First-principles data

clean W(110) surface, reaction HexSH → C6H13S* + H* (by S-H scission; HexSH = hexanethiol), 1.13 nm² cell by optB88-vdW//r²SCAN+rVV10 (remark: not checked against measurements) → reaction energy from the separated reactants to the adsorbed products -3.53 eV
loss of one H atom from adsorbed Mo(CH2CHCHCH2)2 to the Mo(110) surface, leaving Mo(CH2CHCHCH2)(CH2CHCHCH)* and H* by rev-vdW-DF2 (remark: this method puts whole depositions too far uphill) → ΔE_rxn (species adsorbed separately) -0.42 eV
the reaction Al(N(CH3)2)2* + TiCpCl3* → Al(N(CH3)2)2Cl* + TiCpCl2* on Al-terminated Al3Ti(110) by rev-vdW-DF2 (remark: this method puts whole depositions too far uphill) → ΔE_rxn (species adsorbed separately) -1.19 eV
elementary step SiCl2F2* → SiClF2* + Cl* on the Si-terminated (011) surface of IrSi (axes b < a < c) by rev-vdW-DF2 (remark: not checked against measurements) → ΔE_rxn (species adsorbed separately) -1.62 eV
amorphous SiO2 film surface with an areal OH density of 4.1/nm², reaction O-H* + Ru(acac)2(CO)2 → O-Ru(acac)(CO)2* + Hacac (Ru(acac)2(CO)2 = bis(acetylacetonato)dicarbonylruthenium) at a full inhibitor layer of acetic acid (bound by AcOH + OH* → C2H3O2* + H2O; 3.4 per nm²), 1.45 nm² cell by rev-vdW-DF2//r²SCAN+rVV10 (remark: not checked against measurements; one patch of a glass that a learned potential made; other bonds change too; the slab has a lower form) → reaction energy from the separated reactants to the adsorbed products 0.79 eV, net reaction energy with reactants and products at infinite separation 0.75 eV
loss of one H atom from adsorbed CH3CNHCH to the Ru(10-15) surface, leaving CH3CNHC* and H* by r²SCAN+rVV10//rev-vdW-DF2 (remark: not checked against measurements) → ΔE_rxn (species adsorbed separately) -0.76 eV
hydroxylated anatase TiO2(001), with 4.7 terminal OH per nm², reaction O-H* + InMe3 → O-InMe2* + CH4 (first ligand exchange), 1.28 nm² cell by ωB97M-V//r²SCAN+rVV10 (remark: not checked against measurements; other bonds change too) → net reaction energy including product desorption, from separated reactants to separated products -1.91 eV, energy of the adsorbed products relative to the separated reactants, before desorption -1.95 eV, E_des of the gaseous product 0.04 eV
reaction Al(CH3)3F(a) → Al(CH3)3(a) + F(a) on Al-terminated γ-TiAl(110) by r²SCAN+rVV10//rev-vdW-DF2 (remark: this method puts whole depositions too far uphill; the slab's lower magnetic state isn't used) → ΔE_rxn (species adsorbed separately) 0.03 eV
SiI2OH* → SiIOH* + I* on the Si-terminated tetragonal MoSi2(112) surface by RPBE//rev-vdW-DF2 (remark: not checked against measurements) → ΔE_rxn (species adsorbed separately) -0.42 eV
the reaction CH2NH2* → CH2NH* + H* on Si-terminated TiSi(210) (axes b < c < a) by r²SCAN+rVV10//rev-vdW-DF2 (remark: not checked against measurements) → ΔE_rxn (species adsorbed separately) 0.06 eV
Al2SiO5 in the amorphous state, reaction Si-O + NH3 → Si-NH2 + H-O of one molecule with one Si-O bond, at one 1.6 Å bond picked for a low product, with the attacked Si bonded to 4 O, and the leaving O to 1 Si and 1 Al at an angle of 156° to the bond by r²SCAN on r²SCAN+rVV10 geometries (remark: the same calculation in r2SCAN+rVV10 missed its lab check on reaction energies; a learned potential made the glass; other bonds change too; the search is unsure in glasses with a metal) → reaction energy relative to the gas-phase molecule and the pristine glass (negative = exothermic) -0.25 eV
otherwise clean Si(001)-2×1, reaction CH2* → CH* + H* (decomposition of an adsorbed fragment; the group's H moves to a surface Si atom that is two bonds from its site) bridging the two atoms of one dimer (Si and Si), 2.36 nm² cell by r²SCAN+rVV10 (remark: not checked against measurements) → ΔE_rxn 0.60 eV
reaction CH3NH2* → CH3* + NH2* on Si/Ti-terminated C54-TiSi2(131) (axes a < b < c) by r²SCAN+rVV10//rev-vdW-DF2 (remark: not checked against measurements) → ΔE_rxn (species adsorbed separately) -0.47 eV
loss of one H atom from adsorbed CH3 to the Pt(111) surface, leaving CH2* and H* by rev-vdW-DF2 (remark: not checked against measurements) → ΔE_rxn (species adsorbed separately) 0.09 eV
reaction CH3CH2CH2CH* → CH3CH2CH2C* + H* on Si-terminated ZrSi2(021) (axes c < a < b) by r²SCAN+rVV10//rev-vdW-DF2 (remark: not checked against measurements) → ΔE_rxn (species adsorbed separately) -0.37 eV
formation of MoO2(NH2)Cl2* and H* from MoO2(NH3)Cl2* on the Mo/N-terminated β-Mo2N(001) slab by rev-vdW-DF2 (remark: this method puts whole depositions too far uphill) → ΔE_rxn (species adsorbed separately) 0.31 eV